rhombohedral NbLaCa$_{2}$O$_{6}$ [#146]
functional: PBEsol
remark: doubtful
CBM effective mass: 2.61 m_e